{"formula": "clean (10-10) facet of Ru", "case": "HfCl4 adsorbed on a full inhibitor layer of aniline (bound by aniline → C6H6N* + ½ H2; 3.3 per nm²), less one molecule per cell,, in-plane cell area 0.92 nm²", "xc": "r²SCAN+rVV10", "remark": "r2SCAN+rVV10's magnetism here may be an artefact", "d_min(Cl_molecule–H_inhibitor) [Å]": 2.49, "shortest Cl–Ru distance between the molecule and the surface (Cl in the molecule, Ru in the surface) [Å]": 2.52, "d_min(Hf_molecule–N_inhibitor) [Å]": 2.21, "height of the precursor Hf atom above the topmost heavy atom of the undisturbed layer [Å]": 1.6, "Bader net charge of the adsorbate [e]": -0.09}
{"formula": "a-HfO2 (6.7 OH/nm²)", "case": "reaction O-H* + HfCl4 → O-HfCl3* + HCl at a full inhibitor layer of 1-hexyne (bound by BuCCH + OH* → C6H9* + H2O; 5.0 per nm²), less one molecule per cell,, supercell area 1.19 nm², p_gas = 10 Pa", "xc": "transition-state theory on rev-vdW-DF2//r²SCAN+rVV10", "remark": "not checked against measurements; from a constrained structure, not a true saddle; one patch of a glass that a learned potential made; the true top may be higher; with estimated vibrations", "Arrhenius activation energy of the reaction from the adsorbed state at 250 °C [eV]": 0.40, "log10 of the first-order rate constant for reaction of the adsorbed species, in s⁻¹, at 250 °C": 7.6, "lg of the reactive collision probability at the surface at 250 °C": -5.1}
{"formula": "clean (110) facet of W", "case": "tetrakis(dimethylamido)hafnium adsorbed on a full inhibitor layer of phenol (bound by phenol → C6H5O* + ½ H2; 2.7 per nm²), in-plane cell area 1.48 nm²", "xc": "r²SCAN+rVV10", "d_min(Hf_molecule–H_inhibitor) [Å]": 3.11, "height of the precursor Hf atom above the topmost heavy atom of the undisturbed layer [Å]": 1.3, "Bader net charge of the adsorbate [e]": 0.02}
{"formula": "clean (111) facet of Cu", "case": "reaction TiI4 → TiI3* + I* at a full inhibitor layer of aniline (bound by aniline → C6H6N* + ½ H2; 5.4 per nm²), less one molecule per cell,, supercell area 1.48 nm², p_gas = 10 Pa", "xc": "transition-state theory on r²SCAN+rVV10", "remark": "not checked against measurements; with estimated vibrations", "Arrhenius activation energy of the reaction from the adsorbed state at 400 °C [eV]": 0.67, "log10 of the forward prefactor in s⁻¹ at 400 °C, with the adsorbed state as the initial state": 13.1, "log10 of the first-order rate constant for reaction of the adsorbed species, in s⁻¹, at 400 °C": 8.1, "lg(k_rev/s⁻¹), T = 400 °C": 5.0, "log10 of the site-normalised forward rate (s⁻¹) at 400 °C, reverse step neglected": -2.9}
{"formula": "adsorbate-free amorphous Al2O3", "case": "tricarbonyl(trimethylenemethane)ruthenium adsorbed on a full inhibitor layer of (dimethylamino)trimethylsilane (bound by SiMe3(NMe2) → SiC4H12N* + CH3*; 0.9 per nm²), in-plane cell area 1.11 nm²", "xc": "r²SCAN+rVV10", "remark": "not checked against measurements; one patch of a glass that a learned potential made", "adsorption energy for molecular (undissociated) adsorption, negative if favourable [eV]": -0.89}
{"formula": "TiN(111) terminated by a full O overlayer where the next N plane would sit, with one H per three O", "case": "reaction O-H* + Ru(acac)2(CO)2 → O-Ru(acac)(CO)2* + Hacac (Ru(acac)2(CO)2 = bis(acetylacetonato)dicarbonylruthenium), in-plane cell area 1.62 nm²", "xc": "optB88-vdW//r²SCAN+rVV10", "remark": "r2SCAN+rVV10 missed its lab check on barriers; from a constrained structure, not a true saddle; its electronic state is in doubt", "activation energy from the adsorbed state [eV]": 0.80, "transition-state energy relative to the separated reactants [eV]": -0.43}
{"formula": "Mo(110), with half a layer of O in threefold hollows (2×1)", "case": "reaction MoO2Cl2 → MoO2Cl* + Cl* at a full inhibitor layer of (dimethylamino)trimethylsilane (bound by SiMe3(NMe2) → SiC3H9* + C2H6N*; 1.1 per nm²), less one molecule per cell,, 1.82 nm² cell, gas at 10 Pa", "xc": "transition-state theory on rev-vdW-DF2//r²SCAN+rVV10", "remark": "not checked against measurements; an unconfirmed saddle; with estimated vibrations", "Arrhenius activation energy of the reaction from the adsorbed state at 400 °C [eV]": 0.43, "log10 of the first-order rate constant for reaction of the adsorbed species, in s⁻¹, at 400 °C": 10.0, "lg(k_rev/s⁻¹), T = 400 °C": 11.3, "log10 of the site-normalised forward rate (s⁻¹) at 400 °C, reverse step neglected": 4.2}
{"formula": "a-SiO2 (4.1 OH/nm²)", "case": "reaction AlH3(NMe3) → AlH3* + NMe3 (AlH3(NMe3) = trihydrido(trimethylamine)aluminium), in-plane cell area 1.45 nm²", "xc": "HSE06-D3(BJ)//r²SCAN+rVV10", "remark": "not checked against measurements; one patch of a glass that a learned potential made; the slab has a lower form", "ΔE, separated reactants → adsorbed products [eV]": -0.42, "reaction energy from the separated reactants to the separated products [eV]": 0.19, "gaseous product desorption energy [eV]": 0.62}
{"formula": "hydroxylated w-ZnO(0001) with 5.6 bridging OH nm⁻²", "case": "tetrakis(ethylmethylamido)hafnium adsorbed, supercell area 1.08 nm², p_gas = 10 Pa", "xc": "transition-state theory on r²SCAN+rVV10", "remark": "not checked against measurements; includes a rearrangement of the surface; the polar slab has an unscreened field", "log10 θ_eq of the intact molecule at 250 °C, neglecting reactions": 0.0}
{"formula": "amorphous MoO3, OH coverage 4.1 nm⁻² (native MoOx model)", "case": "reaction O-H* + MoCl5 → O-MoCl4* + HCl at a full inhibitor layer of bis(dimethylamino)dimethylsilane (bound by SiMe2(NMe2)2 + H* → SiC4H12N* + C2H7N; 2.0 per nm²), supercell area 1.46 nm², p_gas = 10 Pa", "xc": "transition-state theory on HSE06-D3(BJ)//r²SCAN+rVV10", "remark": "not checked against measurements; a structure isn't fully relaxed; from a constrained structure, not a true saddle; its electronic state is in doubt; one patch of a glass that a learned potential made; with estimated vibrations", "log10(r_net / s⁻¹) per site at 250 °C, competing reactions neglected": 0.1, "log10(r_net / s⁻¹) per site at 400 °C, competing reactions neglected": 0.0, "log10(r_net / s⁻¹) per site at 550 °C, competing reactions neglected": 0.0}
{"formula": "non-crystalline Si3N4 with 4.3 surface NH2 and 4.3 surface NH per square nanometer", "case": "reaction N-H* + Rh(acac)3 → N-Rh(acac)2* + Hacac (Rh(acac)3 = tris(acetylacetonato)rhodium), supercell area 2.33 nm², p_gas = 10 Pa", "xc": "transition-state theory on optB88-vdW//r²SCAN+rVV10", "remark": "r2SCAN+rVV10 missed its lab check on sticking probabilities; a lower path may exist; its edge-sharing tetrahedra may be unusually reactive; one patch of a glass that a learned potential made; the slab has a lower form", "Arrhenius activation energy of the reaction from the adsorbed state at 250 °C [eV]": 1.51, "log10 of the first-order rate constant for reaction of the adsorbed species, in s⁻¹, at 250 °C": -2.3, "lg(k_rev/s⁻¹), T = 250 °C": 7.0, "lg of the reactive collision probability at the surface at 250 °C": -10.7}
{"formula": "amorphous Ta2O5 surface with 4.7 OH per nm², after Mo(C6H6)2 adsorption via H transfer from O-H* to a C6H6 ligand, giving O-Mo(C6H6)(C6H6·H)*", "case": "reaction Mo(C6H6)(C6H6·H)* + H2 → Mo(C6H6·H)(H2)* + C6H6 (with the co-reactant's H-H bond parted), in-plane cell area 1.27 nm²", "xc": "rev-vdW-DF2//r²SCAN+rVV10", "remark": "not checked against measurements; one patch of a glass that a learned potential made; the slab has a lower form", "reaction energy from the separated reactants to the separated products [eV]": 1.09}